Simulation summary

Calculations on HfZrRuCo in F-43m with PET-OMat-S (machine-learned potential) yield a frequency of the lowest Γ-point optical mode (negative values denote imaginary frequencies) of 150.1 cm-1.
Calculations on NbMnRuIr in F-43m with r²SCAN yield a frequency of the lowest Γ-point optical mode (negative values denote imaginary frequencies) of 179.4 cm-1.
With MACE-MPA-0 (machine-learned potential), we obtain for Ta3Ru4Al in R-3m a frequency of the lowest Γ-point optical mode (negative values denote imaginary frequencies) of 85.18 cm-1.
Calculations on MnFe4PtNi2 in Cm with PBEsol yield a frequency of the lowest Γ-point optical mode (negative values denote imaginary frequencies) of 42.60 cm-1.
With SevenNet-l3i5 (machine-learned potential), we obtain for SrSnF6 in Fm-3m a frequency of the lowest Γ-point optical mode (negative values denote imaginary frequencies) of -53.22 cm-1.
With PET-OMat-S (machine-learned potential), we obtain for HfFeIrGa in F-43m a frequency of the lowest Γ-point optical mode (negative values denote imaginary frequencies) of 169.2 cm-1.
Calculations on Fe5Co4 in I4/mmm with EAM (force field) yield a frequency of the lowest Γ-point optical mode (negative values denote imaginary frequencies) of 76.02 cm-1.
With MACE-MPA-0 (machine-learned potential), we obtain for Mg7Sn in I4/mmm a frequency of the lowest Γ-point optical mode (negative values denote imaginary frequencies) of 79.06 cm-1.
With MACE-MPA-0 (machine-learned potential), we obtain for Nb4V2C3 in P31m a frequency of the lowest Γ-point optical mode (negative values denote imaginary frequencies) of 153.8 cm-1.
With PET-OMat-S (machine-learned potential), we obtain for Pd3CuIn2 in P4/mmm a frequency of the lowest Γ-point optical mode (negative values denote imaginary frequencies) of 70.11 cm-1.
With SevenNet-l3i5 (machine-learned potential), we obtain for Rb2TeO2F4 in C2/m a frequency of the lowest Γ-point optical mode (negative values denote imaginary frequencies) of 41.85 cm-1.
Calculations on Ni3Cu2Al in P-3m1 with EAM (force field) yield a frequency of the lowest Γ-point optical mode (negative values denote imaginary frequencies) of 95.78 cm-1.
Calculations on SrAg2Al2 in I4/mmm with MACE-MPA-0 (machine-learned potential) yield a frequency of the lowest Γ-point optical mode (negative values denote imaginary frequencies) of 75.16 cm-1.
With PBEsol, we obtain for Ta4FeCo in I422 a frequency of the lowest Γ-point optical mode (negative values denote imaginary frequencies) of 92.50 cm-1.
Calculations on Fe3Pt in P63/mmc with MEAM (force field) yield a frequency of the lowest Γ-point optical mode (negative values denote imaginary frequencies) of 68.89 cm-1.
With PBEsol, we obtain for ordered Mg1.5Zn4.5Al in Immm a frequency of the lowest Γ-point optical mode (negative values denote imaginary frequencies) of 34.91 cm-1.
With PBEsol, we obtain for Hf3TaNi2 in Fmm2 a frequency of the lowest Γ-point optical mode (negative values denote imaginary frequencies) of 92.24 cm-1.
With MACE-MPA-0 (machine-learned potential), we obtain for SrNiCu2 in R-3m a frequency of the lowest Γ-point optical mode (negative values denote imaginary frequencies) of 71.27 cm-1.
With PBEsol, we obtain for BaZnP in C2/m a frequency of the lowest Γ-point optical mode (negative values denote imaginary frequencies) of 52.41 cm-1.
With PBEsol, we obtain for AgZn4 in I4/m a frequency of the lowest Γ-point optical mode (negative values denote imaginary frequencies) of 104.1 cm-1.
Calculations on ZnGa4Al5 in P2/m with PBEsol yield a frequency of the lowest Γ-point optical mode (negative values denote imaginary frequencies) of 31.22 cm-1.
Calculations on AsSeCl in C2/m with rVV10 yield a frequency of the lowest Γ-point optical mode (negative values denote imaginary frequencies) of 62.05 cm-1.
With MACE-MPA-0 (machine-learned potential), we obtain for BaSrMgIn in F-43m a frequency of the lowest Γ-point optical mode (negative values denote imaginary frequencies) of 66.29 cm-1.
Calculations on Au3Sn4 in C2/m with r²SCAN yield a frequency of the lowest Γ-point optical mode (negative values denote imaginary frequencies) of 25.80 cm-1.
With PBEsol, we obtain for TaWN in P31m a frequency of the lowest Γ-point optical mode (negative values denote imaginary frequencies) of 107.1 cm-1.
Calculations on TiNbO4 in I4_1md with PBEsol yield a frequency of the lowest Γ-point optical mode (negative values denote imaginary frequencies) of 38.51 cm-1.
With PBEsol, we obtain for Mn2TiSe4 in Cm a frequency of the lowest Γ-point optical mode (negative values denote imaginary frequencies) of 100.5 cm-1.
Calculations on IrGe2 in Fm-3m with PBEsol yield a frequency of the lowest Γ-point optical mode (negative values denote imaginary frequencies) of 168.2 cm-1.
With PBEsol, we obtain for Pt4Cu3Al3 in P3m1 a frequency of the lowest Γ-point optical mode (negative values denote imaginary frequencies) of 41.08 cm-1.
With PBEsol, we obtain for Mg8LaSb6 in R-3 a frequency of the lowest Γ-point optical mode (negative values denote imaginary frequencies) of 58.19 cm-1.
With PET-OMAD-S (machine-learned potential), we obtain for Mo4GaGeC2 in P-6m2 a frequency of the lowest Γ-point optical mode (negative values denote imaginary frequencies) of 79.05 cm-1.
Calculations on KCd2Zn2As3 in R-3m with PBEsol yield a frequency of the lowest Γ-point optical mode (negative values denote imaginary frequencies) of 20.77 cm-1.